Computed values

## VF<sub>5</sub> (vanadium(V) fluoride) (No. 9)
r2SCAN+D3(BJ) results
cell parameter along the b axis: 6.027 angstrom
D<sub>calc</sub>: 2.913 g/cm^3
average distance from each atom to its closest neighbor: 1.720 angstrom
β angle of the conventional unit cell: 106.2 °
first-shell F bond distance (max.): 1.735 angstrom